DFT results

r²SCAN predicts that an In atom (bonded to 6 O; 3.77 Å from the defect) at interstitial H (charge -1; as H on metal; nearest metals Zn at 1.6 Å, Ga at 2.4 Å, Ga at 2.6 Å, Zn at 3.3 Å and Zn at 3.4 Å) in amorphous phase of InGaZnO$_{4}$ (270 K/ps quench) (remark: such values missed their lab check, which had only other elements; a learned potential made the glass; usually not the lowest form at this charge; includes a lasting rearrangement of the glass) has a ¹¹⁵In quadrupolar coupling constant C_Q of 171 MHz and a η$_{Q}$ of 0.81.

HSE06 on r2SCAN geometries gives an In atom (bonded to 6 O; 3.04 Å from the defect) at interstitial H (charge -1; as a hydroxyl; nearest metals Ga at 2.4 Å, In at 2.5 Å, In at 2.6 Å, Zn at 2.7 Å and In at 3.0 Å) in amorphous oxide with a metal composition of In:Ga:Zn = 2:1:1 (remark: such values missed their lab check, which had only other elements; a learned potential made the glass; it may ionize in a larger cell; metals trap two of the electrons, and in HSE06 such forms are almost never as stable as charge +1) a ¹¹⁵In quadrupolar coupling constant C_Q of 202 MHz.

HSE06 on r2SCAN geometries gives an In atom (bonded to 6 O; 2.56 Å from the defect) at an O vacancy holding two H (charge +2; as one H on metal and a hydroxyl; the missing O was bonded to 2 In, 1 Ga and 1 Zn; nearest metals In at 2.1 Å, Zn at 2.2 Å, In at 2.2 Å, Ga at 2.4 Å and Ga at 3.7 Å) in amorphous oxide with a metal composition of In:Ga:Zn = 10:1:1 (remark: such values missed their lab check, which had only other elements; a learned potential made the glass) a ¹¹⁵In quadrupolar coupling constant C_Q of 241 MHz.

r2SCAN with semicore states gives an In atom (bonded to 6 O at 2.10 to 2.36 Å) in amorphous oxide with a metal composition of In:Ga:Zn = 2:2:1 (defect-free, melt-quenched sample 5) (remark: such values missed their lab check, which had only other elements; a learned potential made the glass) a ¹¹⁵In quadrupolar coupling constant C_Q of 129 MHz.